First-principles data

Q: What does rev-vdW-DF2 give for the SiCl/Ru(0001) adsorption system (remark: this method missed its lab check)?
A: The formation energy (gas-phase references: SiH4, HCl, H2) is -2.64 eV.

Task: estimate the DFT-HSE06 result for N-doped amorphous In-Ga-O (one N_O, In:Ga = 1:1) (threefold O site in the pristine host with Ga at 1.81 Å and In at 2.05 and 2.21 Å, E_F = E_C, ½N2 and ½O2 as references) (remark: a learned potential made the glass; not checked against measurements, and a related check on crystals missed; a single hole may be bound too weakly; one site in one model).
Answer: E^f (q = 0) 4.84 eV

Q: What does RPBE//rev-vdW-DF2 give for AlCpI adsorbed on Al/Sc-terminated Al3Sc(111) (remark: the same calculation in rev-vdW-DF2 missed its lab check)?
A: The ΔE_f [Al(s), CH4(g), HI(g), H2(g) reference] is 4.92 eV.

Q: What does optB88-vdW//rev-vdW-DF2 give for Mo(CH3C(CH2)(CH3)N)((CH3)3CN) adsorbed on Mo(110) (remark: the same calculation in rev-vdW-DF2 missed its lab check; a ligand is bound by another atom than usual)?
A: The ΔE_f [Mo(s), CH4(g), NH3(g), H2(g) reference] is 2.78 eV.

Q: What does optB88-vdW//rev-vdW-DF2 give for RhCl2 adsorbed on Rh(111) already carrying 15.9 Si adatoms per square nanometre (A = 1.01 nm²) (remark: the same calculation in rev-vdW-DF2 missed its lab check on clean surfaces; a bond is so stretched that an adsorbate may be little more than its pieces)?
A: The formation energy E_f with respect to solid rhodium and gaseous HCl and H2 is -2.02 eV and the adsorption energy penalty vs. the clean surface (positive = weaker binding) is -0.65 eV.

Task: estimate the HSE06 (relaxed in HSE06) result for an interstitial N2 molecule in amorphous In-Ga-Zn oxide (In:Ga:Zn = 10:1:1) (mean over sites beside voids, Fermi level at the conduction band minimum, against N2 gas) (remark: a learned potential made the glass; not checked against measurements; without dispersion).
Answer: E^f (q = 0) 1.50 eV

Q: What does rev-vdW-DF2 give for the CH3O/Cu(111) adsorption system (remark: this method missed its lab check)?
A: The formation energy (gas-phase references: CH4, H2O, H2) is 0.90 eV.

Q: What does HSE06 (relaxed in HSE06) give for substitutional Cl at the O site in a-InGaZnO with In:Ga:Zn = 3:1:1 (E_F = E_C, referenced to ½Cl2 and ½O2, O site with neighbors Zn (1.96 Å), Zn (2.06 Å), In (2.08 Å) and Zn (2.14 Å) in the pristine host) (remark: a learned potential made the glass; not checked against measurements; one site in one model; the ion has left its site, so it's more like an interstitial near a neutral vacancy)?
A: The E^f (q = -1) is 2.69 eV.

Task: estimate the r2SCAN+rVV10//rev-vdW-DF2 result for CoH(PF3)/CoSi(100) with mixed Co/Si termination (remark: the same calculation in rev-vdW-DF2 missed its lab check; the slab's lower magnetic state isn't used).
Answer: ΔE_f [Co(s), HF(g), PH3(g), H2(g) reference] -2.95 eV

Q: What does rev-vdW-DF2 give for SiHCl2 on Si-terminated Mo5Si3(110) (remark: this method missed its lab check)?
A: The formation energy (gas-phase references: HCl, SiH4, H2) is -3.19 eV.

Q: What does DFT-HSE06 give for self-trapped holes (a peroxide at charge +2) in amorphous In-Ga-Zn oxide (In:Ga:Zn = 2:1:3) (on atoms within a few Å of an O site at the top of the valence band, originally bonded to Ga at 1.98 Å, Zn at 2.02 Å, In at 2.22 Å, In at 2.30 Å, Fermi level at the conduction band minimum, against the perfect film) (remark: a learned potential made the glass; not checked against measurements, and a related check on crystals missed; one site in one model)?
A: The E^f (q = +2) is 3.47 eV.

Task: estimate the rev-vdW-DF2 result for CHCC/θ-CuAl2(001) (Al-terminated) (remark: this method missed its lab check; the surface itself rearranges).
Answer: E_form using CH4 gas and H2 gas as references 4.49 eV

Task: estimate the RPBE//rev-vdW-DF2 result for SiF3 on Si-terminated tetragonal MoSi2(112) with 14.5 preadsorbed F atoms per nm² (A = 1.24 nm²) (remark: the same calculation in rev-vdW-DF2 missed its lab check on clean surfaces; the surface itself rearranges; the layer rearranges into a higher form than its reference, and a lower one may exist; an adsorbed state may be short-lived; the layer has a lower arrangement that the search missed; may include a further rebuilding of the surface).
Answer: formation energy (gas-phase references: HF, SiH4, H2) -2.09 eV and adsorption energy penalty vs. the clean surface (positive = weaker binding) 1.86 eV

Q: What does rev-vdW-DF2 give for CH adsorbed on Ir(111) already carrying 5.8 I adatoms per square nanometre (A = 1.03 nm²) (remark: this method missed its lab check on clean surfaces)?
A: The E_form using CH4 gas and H2 gas as references is 0.92 eV and the adsorption energy penalty vs. the clean surface (positive = weaker binding) is 0.51 eV.

Task: estimate the HISS result for an O vacancy holding two H in amorphous InGaZnO4 of low density (5.24 g/cm³) (mean over sites, Fermi level at the conduction band minimum, against ½O2 and ½H2) (remark: a learned potential made the glass; not checked against measurements).
Answer: E^f (q = +2) 4.04 eV and E^f (q = 0) 4.06 eV

Task: estimate the optB88-vdW//rev-vdW-DF2 result for CH2N on Si-terminated TaSi2(10-12) (remark: the same calculation in rev-vdW-DF2 missed its lab check; the surface itself rearranges).
Answer: formation energy (gas-phase references: CH4, NH3, H2) 0.41 eV

Q: What does rev-vdW-DF2 give for SiBrI2 on Si-terminated Mo3Si(110) (remark: this method missed its lab check)?
A: The ΔE_f [HBr(g)/SiH4(g)/HI(g)/H2(g) reference] is -4.36 eV.

Task: estimate the r2SCAN+rVV10//rev-vdW-DF2 result for CH on Si-terminated CoSi2(111) with 16.1 preadsorbed Si atoms per nm² (A = 1.12 nm²) (remark: the same calculation in rev-vdW-DF2 missed its lab check on clean surfaces).
Answer: E_form using CH4 gas and H2 gas as references 2.45 eV and adsorption energy penalty vs. the clean surface (positive = weaker binding) 0.55 eV

Q: What does PBEsol on r2SCAN geometries give for a neutral vacancy on the Ni sublattice in NiSi [Pnma] (chemical-potential range limited by precipitation of the pure elements or by vacancies forming spontaneously, without other compounds as competing phases) (remark: not checked against measurements)?
A: The formation energy under Ni-rich conditions is 2.07 eV and the formation energy under Si-rich conditions is 0.89 eV.

Q: What does optB88-vdW//rev-vdW-DF2 give for Si* on Co(0001) (remark: the same calculation in rev-vdW-DF2 missed its lab check)?
A: The E_form using SiH4 gas and H2 gas as references is -0.50 eV.

Q: What does DFT-r2SCAN give for an O vacancy near the interface of Al2O3 on Si(001) (6.7 Å into the amorphous Al2O3 from interface 1, the upper (001) face of Si against Al2O3, at a site bonded to 3 Al, Fermi level at the VBM of Si, against O2 molecules) (remark: one site in one model; includes a wider rearrangement of the stack; not converged with the cell's size; a lower structure may be missing; not checked against measurements)?
A: The defect formation energy E_f for q = +2 is 5.30 eV.

Task: estimate the r2SCAN+rVV10//rev-vdW-DF2 result for SiN(CH3)2 adsorbed on Si-terminated ZrSi2(021) (axes c < a < b) (remark: the same calculation in rev-vdW-DF2 missed its lab check).
Answer: ΔE_f [CH4(g)/NH3(g)/SiH4(g)/H2(g) reference] 0.60 eV

Q: What does r2SCAN+rVV10//rev-vdW-DF2 give for Ni(CH2CHCH)Cp adsorbed on Si-terminated NiSi2(111) (remark: the same calculation in rev-vdW-DF2 missed its lab check)?
A: The formation energy E_f with respect to solid nickel and gaseous CH4 and H2 is 8.80 eV.

Q: What does rev-vdW-DF2 give for CH3CHCHC/TiN(100) with mixed N/Ti termination (remark: this method missed its lab check)?
A: The E_form using CH4 gas and H2 gas as references is 4.96 eV.